[PBEsol] fluorite-type CoSi2 (space group Fm-3m), neutral Si interstitial, 48-atom cell, Co-rich (remark: doubtful: it includes the strain energy of another functional's geometry): defect formation enthalpy ΔHf = 2.35 eV
[r2SCAN] NiIrGeSi (space group Pmm2): D(E) averaged from about 0.4 eV below to about 0.4 eV above EF = 0.281 states/eV per atom
[RPBE+D3] Bi₂Sb₂Se₃Te₃ (space group Cm), freestanding sheet, 3L (remark: doubtful): E_vac − E_VBM = 5.24 eV
[PBE] GeSiN₂O(010) surface (space group Cm), film 4.5 angstroms in thickness: electron affinity χ = 5.72 eV